Calculated properties

compound	space group	system	method	remark	result
F on O's site in amorphous In-Ga-Zn oxide (In:Ga:Zn = 1:4:1)	-	mean over sites	DD-PBE0	a learned potential made the glass; not checked against measurements; some of the neutral vacancies are shallow in r2SCAN, and may ionise in a larger cell	Fermi level, counted upwards from the conduction band minimum, at which the ion takes two electrons and parts into a neutral O vacancy and a distant ion (charge +1) -0.16 eV
hydroxylated monoclinic HfO2(-111), with 2.3 terminal OH and 2.3 bridging OH per nm²	-	N atom (in C4H12N2Sn; bonded to 2 C and Sn) of the adsorbed product of the step O-H* + O-Sn(NMe2)3* → (O)2Sn(NMe2)2* + HNMe2 (earlier: Sn(NMe2)4 binds at O-H and loses NMe2 as HNMe2), coverage 0.76 per nm²	r2SCAN on r2SCAN+rVV10 geometries	the product may have lower forms	ground-state QTAIM charge of N -1.25 e; Q$_{Bader}$ of N (final state, incl. core-hole charge) -1.17 e; Bader electrons gained by the adsorbate upon core-hole creation (overestimates the charge transfer) 0.22
(21$\bar{3}$1) twin in hcp Ru doped with Ge at the boundary	-	solute coverage of one atom per 0.93 nm²	PBEsol	the same calculation in r2SCAN missed its lab check	solute segregation energy to the lowest-energy site from a substitutional site in bulk Ru (negative if bound) -1.08 eV
wurtzite AlN	P6$_3$mc	complex formed by Al-site Sc and interstitial N, charge +1, spin 1, about Cs symmetry, nucleus: Al with 4 N at 1.86 to 1.94 Å, 4.41 Å from the atom with the most spin	DD-PBE0 on HSE06 geometries	the isotropic part lacks core polarization	a$_{iso}$(²⁷Al) 2.96 MHz; b(²⁷Al) = (A$_∥$ − A$_{iso}$)/2 0.50 MHz
gaseous NbF4(NEtMe)	-	name: (ethylmethylamido)tetrafluoroniobium	ωB97M-V//ωB97X-D3(BJ)	-	negative-ion energy change on relaxing from the neutral's geometry -0.87 eV
the reaction TiCpCl3* → Ti(cyclo[CCHCHCHCH])Cl3* + H* on Al-terminated Al3Ti(110) precovered with 2.9 CH3CH(CH2)CH3 per nm²	-	1.4 nm² cell	harmonic transition-state theory on rev-vdW-DF2	this method missed its lab check on clean surfaces' barriers; the layer rearranges into a higher form than its reference, and a lower one may exist; the search may have missed a lower arrangement of the layer; any barrier to entering the layer is left out; may be too fast, as any rise to the separated fragments isn't counted	decadic logarithm of the reactive sticking coefficient at 300 °C in the absence of blocking by the layer -6.0
Ge(100) (2×1) surface with two H per dimer, one on each dimer atom	-	reaction Ge-H* + InMe3 → Ge-Me* + InHMe2 (ligand's swap with surface hydrogen), A = 1.28 nm² per surface cell	HSE06-D3(BJ)//r2SCAN+rVV10	not checked against measurements	activation barrier from the adsorbed state 1.27 eV; transition-state energy relative to the separated reactants 0.58 eV; E$_a$,rev (from adsorbed products) 1.31 eV; maximum uphill energy along the full pathway through desorption, from any state to any later one 1.27 eV
the gas-phase protolysis RhClF2 + HF → RhF3 + HCl	-	-	collision-limit rate theory on CCSD(T)//ωB97X-D3(BJ)	the same calculation in ωB97M-V missed its lab check on rates; no saddle was found, and the real rate may be far lower	upper bound on log10(k$_∞$/cm³ molecule⁻¹ s⁻¹) at 100 °C -21.8; upper bound on log10(k$_∞$/cm³ molecule⁻¹ s⁻¹) at 200 °C -19.1; upper bound on log10(k$_∞$/cm³ molecule⁻¹ s⁻¹) at 300 °C -17.3; upper bound on log10(k$_∞$/cm³ molecule⁻¹ s⁻¹) at 400 °C -16.1
a-InZnO (In:Zn = 5:1)	-	O atom (bonded to 1 In and 3 Zn; 3.18 Å from the defect) at an O vacancy holding one H (charge +1; as H on metal; the missing O was bonded to 2 In and 1 Zn; nearest metals Zn at 1.9 Å, In at 2.2 Å, In at 2.6 Å, Zn at 2.7 Å and In at 3.3 Å)	r2SCAN	not checked against measurements; a learned potential made the glass; includes a lasting rearrangement of the glass; without the cell's charged background, about 0.2 eV higher per unit of positive charge; with the core hole its sign may differ	initial-state O 1s core-level binding energy shift relative to the O average in the defect-free film 0.36 eV; change in the atom's initial-state O 1s binding energy on introducing the defect 0.12 eV
ordered Hf$_{0.5}$Zr$_{0.5}$O$_2$	Pc	complex formed by Hf-site Ga and Hf-site Ti, ordered alloy, lowest-energy configuration for each charge state	HSE06	the pair may not be bound; the supercell may bias an open shell's anisotropy; not checked against measurements	formation enthalpy change ΔH$_f$ of the defect (q = -3, E$_F$ = E$_{VBM}$) at -1.5% hydrostatic volumetric strain 95 meV; formation enthalpy change ΔH$_f$ of the defect (q = -3, E$_F$ = E$_{VBM}$) at +1.5% hydrostatic volumetric strain -99 meV; formation enthalpy change of the defect in charge state -3 with -2% equibiaxial strain in the (001) plane, Fermi energy at the valence-band edge 39 meV; formation enthalpy change of the defect in charge state -3 with +2% equibiaxial strain in the (001) plane, Fermi energy at the valence-band edge -199 meV; change in defect formation energy at -1% strain under uniaxial stress along [100], charge state -3, Fermi level at the VBM -29 meV; change in defect formation energy at +1% strain under uniaxial stress along [100], charge state -3, Fermi level at the VBM 7 meV
wurtzite GaN	P63mc	Ca on Ga's site next to Sc on Ga's site, charge 0, spin 1/2, about C1 symmetry, nucleus: Ga with 4 N at 1.92 to 1.96 Å, 1.96 Å from the atom with the most spin, the higher in isotropic coupling's size of 2 such	PBEsol on HSE06 geometries	-	⁶⁹Ga quadrupole coupling constant 14.1 MHz; net spin within the atom's Voronoi cell -0.002 electrons
quartz-type GeO$_2$	-	Ge-site Mg, m = 4 μB (q = +2) and 3 μB (q = +1), metastable geometry for q = +2 and +1	DD-r2SCAN	the same atoms are lower as another defect	ΔQ (+2/+1) 3.24 amu^½ Å; maximum atomic displacement between charge states +2 and +1 0.26 Å
amorphous form of ZrF$_4$	-	reaction Zr(hfac)2* + F* + Hhfac(g) → Zr(hfac)3* + HF(g) at a top Zr atom (originally bonded to 6 F), surface area of 1.39 nm² per cell	r2SCAN+rVV10	not checked against measurements; a state may be metastable; crowded by its periodic images; one site of one small amorphous model	ΔE of ligand uptake 0.48 eV
C-type Y$_2$O$_3$	-	complex formed by Y-site Zr and interstitial O, charge 0, spin 1/2, on the Y site with 6 O at a mean 2.28 Å, about C1 symmetry, nucleus: Y with 7 O at 2.23 to 2.52 Å, 2.52 Å from the atom with the most spin	DD-PBE0 on HSE06 geometries	this charge is never the stable one	net spin within the atom's Voronoi cell 0.005 electrons
diffusion of the N self-interstitial along the (10-13) twin boundary in WC-type TaN	-	-	r2SCAN	not checked against measurements	migration energy along [1$\bar{2}$10] 1.06 eV; migration energy along [30$\bar{3}$$\bar{2}$] 4.51 eV; lowest-direction migration energy relative to bulk -1.64 eV; migration barrier in the easiest direction minus the bulk's, plus the segregation energy -6.03 eV
4H-SiC	P6$_3$mc	complex formed by C-site B and Si-site P, 4H polytype, charge +1, spin 1/2, on the quasi-cubic site of C and the quasi-cubic site of Si, about C1 symmetry, nucleus: P with 3 C at 1.82 Å and 1 B at 1.87 Å, part of the defect, 1.87 Å from the atom with the most spin	DD-PBE0 on HSE06 geometries	the isotropic part lacks core polarization	³¹P isotropic hyperfine interaction a$_{iso}$ -37.9 MHz; ³¹P anisotropic hyperfine coupling constant b (A∥ = a + 2b) -1.19 MHz
NiSi$_2$	Fm$\bar{3}$m	vacancy-assisted Sn migration, substitutional on the Si site, paired with V_Si	PBEsol on r2SCAN geometries	the same calculation in r2SCAN missed its lab check; an upper bound	extrinsic diffusion activation energy (fixed vacancy concentration) 0.87 eV
F_O defect in a-In-Ga-O (In/Ga = 1/1)	-	O site originally coordinated by Ga (1.83 Å) and two In (2.09, 2.10 Å), E$_F$ at the CBM, referenced to ½F$_2$ and ½O$_2$	HSE06	a learned potential made the glass; not checked against measurements; one site in one model; includes a lasting rearrangement of the glass	defect formation energy, q = +1 -0.96 eV
transition state in the aqueous cleavage of the Zn-O bond of Zn(OH)(H2O)2-OZn(OH)(H2O)2 (a cluster model of an oxide of In, Ga, Zn or Sn, such as IGZO or ITO) by water (helped by NH3)	-	3 further explicit waters, etchant at 1 mol/L, hydrolysis; at this point: Zn-O breaks	ωB97M-V/SMD//B3LYP-D4	-	Wiberg bond order between the central Zn and the leaving O 0.05
an extra Ni atom in fluorosilicate glass (SiOF) with 7% F	-	mean over cells' lowest sites	r2SCAN	not checked against measurements; the glass is a bond-switching model	double donor level (+2/+1) above E$_v$ 1.50 eV; donor level (+1/0) above E$_v$ 4.17 eV; acceptor level (0/−1) above E$_v$ 4.61 eV
H at an interstitial site in amorphous Sn-Zn oxide (Sn:Zn = 1:2 at. ratio)	-	mean over sites, E$_F$ = E$_{CBM}$, vs. ½H$_2$	HISS	a learned potential made the glass; not checked against measurements	defect formation energy, q = +1 -0.42 eV
bilayer of GaSe-type Ga2SeTe (Te-Ga-Ga-Se from the bottom) on ZrSe2 with its upper layer shifted 1/6 of the cell's long diagonal from AbC CbbC stacking	-	bottom-to-top lettering, capital letters mark anions, one common strained lattice for all layers, AbC AccA registry at 1/3	r2SCAN+rVV10	not checked against measurements; rough, as the gap is nearly or fully closed	energy relative to AbC AccA stacking 50.48 meV per unit cell; distance from the top atomic plane of the lower layer to the bottom atomic plane of the upper layer 3.667 Å; change in electrostatic potential from the bottom vacuum to the top vacuum -165.8 mV
sapphire (Al$_2$O$_3$)	-	complex formed by O-site C and Al-site Y, charge +1, spin 1/2, about C1 symmetry, nucleus: O with 1 C at 1.54 Å and 3 Al at 1.88 to 2.07 Å, 1.54 Å from the atom with the most spin	HSE06	a lower, rearranged state exists	isotropic ¹⁷O hyperfine constant A$_{iso}$ -4.08 MHz; anisotropic part b of the ¹⁷O hyperfine interaction (A∥ = a$_{iso}$ + 2b) -7.42 MHz; oxygen-17 quadrupole coupling constant (QCC) -8.45 MHz; asymmetry parameter of the electric-field-gradient (EFG) tensor 0.37; net spin within the atom's Voronoi cell 0.035 electrons; net p-electron spin within the atom's projector augmented-wave sphere 0.019 electrons
low quartz (SiO$_2$)	-	complex formed by O-site S and a Si vacancy, charge -1, spin 1/2, about C1 symmetry, nucleus: O with 2 Si at 1.60 to 1.83 Å, 2.77 Å from the atom with the most spin	r2SCAN on HSE06 geometries	this charge is never the stable one	oxygen-17 quadrupole coupling constant (QCC) -6.25 MHz; net spin within the atom's Voronoi cell 0.015 electrons
clean C54 TiSi$_2$(001) surface	-	C atom (bonded to 3 H and C; one of 8 alike) of intact adsorbed Ta(NtBu)(NEt2)3, θ = 0.64 nm⁻²	RPBE ΔSCF on r2SCAN+rVV10 geometries	its lab check passed, but had no case like this; the thin slab distorts; the surface is metastable, as it has a lower form; partly dissociated, with a bond stretched by over 18%; at best metastable, as a reacted form is lower; a bond of the surface opens; the hole is probably overscreened in this small cell; a charge-transfer final state, so the main line may lie higher	C 1s BE (vs. E$_F$, one-point calibration to experiment) 285.61 eV
reaction cyclo[CCHCHCHCH]* → CHCHCHCHC* on Al/Cu-terminated η2-CuAl(001) (axes b < c < a)	-	-	harmonic transition-state theory on optB88-vdW//rev-vdW-DF2	the same calculation in rev-vdW-DF2 missed its lab check on barriers	log10 of the rate constant of the forward reaction in s⁻¹ at 200 °C -12.8; log10 of the rate constant of the forward reaction in s⁻¹ at 300 °C -8.4; log10 of the rate constant of the forward reaction in s⁻¹ at 400 °C -5.3; log10 k$_r$ (s⁻¹) for the reverse reaction at 300 °C -0.4
AlInSe$_2$Te monolayer (α-In$_2$Se$_3$ type, Se-Al-Te-In-Se bottom to top)	-	polar form with its fourfold metal at the bottom, uniform polarization reversal at fixed lattice, starting from fourfold metal below and sixfold above, s = path length over all atoms	r2SCAN+rVV10	not checked against measurements	energy along the path relative to s = 0, at s = 0.38 Å 2.9 meV per 5-atom cell; energy along the path relative to s = 0, at s = 0.77 Å 8.8 meV per 5-atom cell; energy along the path relative to s = 0, at s = 1.17 Å 16.1 meV per 5-atom cell; energy along the path relative to s = 0, at s = 1.55 Å 21.8 meV per 5-atom cell; energy along the path relative to s = 0, at s = 1.94 Å 18.4 meV per 5-atom cell; energy along the path relative to s = 0, at s = 2.33 Å 3.3 meV per 5-atom cell
antipolar orthorhombic (Pbca) Hf0.5Zr0.5O2 with Zn on 3.12% of the cation sites and compensating vacancies on 1.56% of the O sites	-	clamped to the polar phase's (111) plane at -2% biaxial strain, in its own lowest orientation, one quasi-random Zr16Hf15ZnO63 cell	PBEsol	not checked against measurements	shortest edge length of the pseudo-cubic unit cell 4.980 Å; intermediate edge length of the pseudocubic cell 5.039 Å; longest edge of the pseudocubic cell 5.195 Å
tetragonal rutile SnO$_2$	-	Sn-site Al, defect conc. 1E20/cm³, zero charge, 1 unpaired e⁻, directional avg.	HSE06 (partly with r2SCAN force constants) + T-matrix and Boltzmann transport	the same calculation in r2SCAN missed its lab check; leaves out scattering by the defect's spin or reorientation	phonon thermal conductivity at 300 K with the defect's mass mismatch but unchanged force constants 41.4 W/m-K; lattice thermal conductivity at 300 K with defect scattering from force-constant changes only 32.3 W/m-K
InP	F$\bar{4}$3m	P vacancy sitting at the In core of the perfect 60° dislocation, Burgers vector 1/2⟨110⟩, line along ⟨110⟩, glide plane (111), core structure: glide set, with a 5/7 ring and a single period, one defect per 16.7 Å of line	r2SCAN	this method missed its lab check in Si	defect–dislocation interaction energy at defect charge q = 0, with attraction counted as positive 1.41 eV
elementary step SiH$_2$Cl$_2$* → SiHCl$_2$* + H* on the Co/Si-terminated CoSi(100) surface precovered by 0.6 iPr-dad nm⁻²	-	1.56 nm² cell, iPr-dad: 1,4-diisopropyl-1,4-diazabutadiene	harmonic transition-state theory on rev-vdW-DF2	this method missed its lab check on clean surfaces' barriers; an adsorbed state may be short-lived	log10 of the rate constant of the forward reaction in s⁻¹ at 200 °C 10.6; log10 of the rate constant of the forward reaction in s⁻¹ at 300 °C 11.1; log10 of the rate constant of the forward reaction in s⁻¹ at 400 °C 11.4
a Ga vacancy with added 2 H near the interface of amorphous Al2O3 on amorphous InGaZnO4	-	2.2 Å into the amorphous InGaZnO4 from interface 1	TASK	one site in one model; a metastable level in HSE06; the glass itself may hold the carrier; includes a wider rearrangement of the stack; the same calculation in HSE06 missed its lab check	(+3/+2) charge transition level above the a-InGaZnO$_4$ VBM 0.57 eV; (+1/0) charge transition level above the a-InGaZnO$_4$ VBM 0.29 eV